Ti4TaAl5 in P4/mmm | SCAN+rVV10 | electronic DOS in a window of about ±0.2 eV centered on the Fermi energy: 0.703 states/eV per atom
SnSeTe in C2/m | WC (remark: doubtful: the average over energy may be far from the value at the Fermi level itself, and can even change the other way) | electronic DOS in a window of about ±0.2 eV centered on the Fermi energy: 0.443 states/eV per atom
intermetallic HgSnBi2 in Fm-3m, under 3 GPa | rev-vdW-DF2 (remark: doubtful) | electronic DOS in a window of about ±0.2 eV centered on the Fermi energy: 0.635 states/eV per atom | mean Fermi speed: 8.595 10⁵ m/s
intermetallic CoNi2Al3 in P4/mmm | LAK | electronic DOS in a window of about ±0.2 eV centered on the Fermi energy: 0.426 states/eV per atom
L12 Pt3Ge in Pm-3m | HSE06 | electronic DOS in a window of about ±0.2 eV centered on the Fermi energy: 0.265 states/eV per atom | mean Fermi speed: 4.027 10⁵ m/s | VRH shear modulus G: 55.92 GPa | Young's modulus (Voigt–Reuss–Hill average): 155.4 GPa | stiffness matrix element C11: 291.6 GPa | stiffness matrix element C12: 206.8 GPa
intermetallic CuPtNi2Al2 in Amm2 | SCAN+rVV10 | electronic DOS in a window of about ±0.2 eV centered on the Fermi energy: 0.403 states/eV per atom
intermetallic CoPd2 in C2/m, FM state | r2SCAN | electronic DOS in a window of about ±0.2 eV centered on the Fermi energy: 0.769 states/eV per atom | near-E_F spin polarization: -68.68 % | maximum local spin moment: 2.264 μ_B
Nb2VCr2N5 (niobium vanadium chromium nitride) in R3m | r2SCAN | electronic DOS in a window of about ±0.2 eV centered on the Fermi energy: 0.500 states/eV per atom | near-E_F spin polarization: 40.84 % | maximum local spin moment: 2.760 μ_B
intermetallic Ta5Al in C2/m, under 3 GPa | r²SCAN+SOC | electronic DOS in a window of about ±0.2 eV centered on the Fermi energy: 0.766 states/eV per atom
intermetallic V6CrRu in Cmmm, under 20 GPa | PBEsol | electronic DOS in a window of about ±0.2 eV centered on the Fermi energy: 0.906 states/eV per atom
Zr2RuPt3Si4 (zirconium ruthenium platinum silicide) in P-4m2 | WC | electronic DOS in a window of about ±0.2 eV centered on the Fermi energy: 0.341 states/eV per atom
Hf2PdNi3Al2 in P3m1 | optPBE-vdW | electronic DOS in a window of about ±0.2 eV centered on the Fermi energy: 0.607 states/eV per atom
ZrTi5AlAs2 (zirconium titanium aluminum arsenide) in Amm2 | rev-vdW-DF2 | electronic DOS in a window of about ±0.2 eV centered on the Fermi energy: 0.460 states/eV per atom
Sc6MnAs2 (scandium manganese arsenide) in P-62m | mBEEF | electronic DOS in a window of about ±0.2 eV centered on the Fermi energy: 0.671 states/eV per atom
intermetallic Ag5Sn2 in P-1, biaxially strained by +1.6% in the (010) plane, cell otherwise fixed | PBEsol | electronic DOS in a window of about ±0.2 eV centered on the Fermi energy: 0.326 states/eV per atom | energy difference ΔE with respect to the unstrained lattice: 5.586 meV/atom | mean in-plane normal stress in the tension-positive convention: 2.863 GPa
intermetallic Zn4Cu3 in I4/mmm, [110] axis strained uniaxially by -1.5% | PBEsol | electronic DOS in a window of about ±0.2 eV centered on the Fermi energy: 0.227 states/eV per atom | energy difference ΔE with respect to the unstrained lattice: 1.027 meV/atom | uniaxial stress (+ tensile, − compressive): -1.394 GPa